First-principles data

compound  space group  functional  volume per atom [Å³ per atom]
FePtNi  P3m1, no. 156  LDA  12.2